According to HSE06-D3(BJ)//r2SCAN+rVV10 with a CCSD(T) cluster correction, the reaction BCl3(g) + H* → BCl2* + HCl(g) (exchange with a surface group; the two bonds swap partners) at a surface Si atom on H/Si(111) (simulation box cross-sectional area: 1.15 nm2) (remark: not checked against measurements) has an E(pre-reaction complex) − E(surface) − E(gas-phase reactant) of -0.31 eV, an E_rxn (non-interacting reactants to non-interacting products) of 0.52 eV, a reaction energy from isolated reactants to adsorbed products (before desorption) of 0.34 eV and a volatile by-product desorption energy of 0.18 eV.
According to transition-state theory on r2SCAN+rVV10, RuO4 adsorbed on a full inhibitor layer of 1,2,4-triazole (bound by triazole + OH* → C2H2N3* + H2O; 3.4 per nm²) on OH-terminated amorphous SiO2 (4.1 OH nm⁻²) (1.45 nm² of surface per supercell) (remark: not checked against measurements; one patch of a glass that a learned potential made; the slab has a lower form; with estimated vibrations) has a molecular desorption activation energy from the local Arrhenius slope at 250 °C of 0.43 eV, a log10(ν_des / s⁻¹) for desorption of the intact molecule at 250 °C of 15.4, a 150 °C rate constant for desorption as the intact molecule, as log10(k/s⁻¹) of 10.3, a 250 °C rate constant for desorption as the intact molecule, as log10(k/s⁻¹) of 11.3 and a 350 °C rate constant for desorption as the intact molecule, as log10(k/s⁻¹) of 11.9.
At the ωB97X-D3(BJ) level, gaseous Ga(NH3)⁻ (triplet, in loosely held pieces, anion of: amminegallium) shows a vibrational zero-point energy of 0.970 eV, a lowest harmonic vibrational frequency of 94 1/cm and a highest harmonic vibrational frequency of 3591 1/cm.
At the RPBE//rev-vdW-DF2 level, SiF2N(CH3)2* dissociation into N(CH3)2* and SiF2* on the Co/Si-terminated CoSi(100) surface shows an activation barrier relative to the adsorbed reactant of 0.83 eV.
According to LAK on r2SCAN geometries, an In atom (with a share of the trapped electrons; neighbours O at 2.10, 2.19, 2.34 and 2.63 Å; nearest metal Zn at 2.86 Å; 2.0 Å from the defect) at an O vacancy holding one H (charge -1; as H on metal; the missing O was bonded to 1 In, 2 Ga and 1 Zn; nearest metals Zn at 1.6 Å, In at 2.0 Å, Ga at 2.3 Å, In at 3.2 Å and Ga at 3.4 Å) in InGaZnO4 in a low-density amorphous state at 5.24 g/cm³ (remark: such values missed their lab check, which had only other elements; a learned potential made the glass; it may ionize in a larger cell; metals trap two of the electrons, and in HSE06 such forms are almost never as stable as charge +1; the sign means little, as η is near 1) has a QCC C_Q for In-115 of -304 MHz and an EFG tensor asymmetry of 0.92.
At the HSE06-D3//r2SCAN+rVV10 level, atomic F adsorbed on hydroxylated rutile SnO2(110), with 4.7 terminal OH and 4.7 bridging OH per nm² (coverage 0.78 per nm², reacted: HF (with H from the surface, unbound)) (remark: not checked against measurements; depends on the slab's thickness; other products may be lower) shows an adsorption energy with surface reaction, referenced to the gas-phase molecule (exothermic negative) of -1.19 eV.
According to HSE06+rVV10 on r2SCAN+rVV10 geometries, one magnesium atom on free-standing monolayer 1H-MoSe2 with a vacancy of one molybdenum and all its six selenium neighbours (as adsorbed, periodic sheet model with 74 atoms) has a highest occupied level relative to vacuum on the atom side of -5.66 eV and a LUMO energy relative to the vacuum level on the atom's side of -5.28 eV.
At the r2SCAN ΔSCF level, N on O's site next to Sn on Zn's site in wurtzite ZnO (P63mc) (charge +1, atom: O with 1 Sn at 2.00 Å and 3 Zn at 2.03 to 2.08 Å, 2.0 Å from the defect) (remark: such values missed their lab check) shows a ΔBE(O 1s) vs. defect-free bulk of 1.17 eV, an O 1s initial-state CLS vs. defect-free bulk of 1.30 eV and a final-state term of the O 1s CLS (referenced to the defect-free bulk) of -0.13 eV.
At the r2SCAN+rVV10 level, the ligand transfer O* + Hacac → O-H* + acac*, which hands acac to a top Al atom (originally bonded to 3 O) on bare a-Al2O3 slab (periodic surface cell, 1.11 nm² in area) (remark: not checked against measurements; one patch of a glass that a learned potential made) shows an E_ads of the reactant prior to reaction (more negative = stronger binding) of -1.84 eV, a ΔE_rxn (separated reactants → product) of -2.78 eV and a reaction energy (from the separated reactants to the product, in the surface's lowest form found) of -3.17 eV.
According to RPBE//r2SCAN+rVV10, the reaction In* + 3 F* + 3 Ga(NMe2)3(g) → In vacancy + In(NMe2)3(g) + 3 GaF(NMe2)2(g) at a top In atom (originally bonded to 6 F) on (01-12) surface of InF3 (periodic surface cell, 1.17 nm² in area) (remark: r2SCAN+rVV10 missed its lab check on which materials etch) has an overall reaction energy per atom removed of 2.73 eV.
At the DFT (LDA) level, polar orthorhombic ZrO2 with both Si substitution (6.25% of cation sites) and uncompensated O-site vacancies (1.56% of O sites) (σ = 0, Zr30Si2O63 SQS (one configuration), monodomain, direction 1 = longest axis, direction 3 = +P defined from the fluorite structure) (remark: not checked against measurements) shows an elastic modulus C44 of 77 GPa, an elastic modulus C55 of 61 GPa and an elastic modulus C66 of 101 GPa.
At the CCSD(T)//PBE0-D3(BJ) level, the gas-phase reaction TeBr → Te + Br (remark: spin-orbit coupling is treated only roughly) shows a reaction enthalpy for bond cleavage at 298 K of 211.3 kJ mol⁻¹.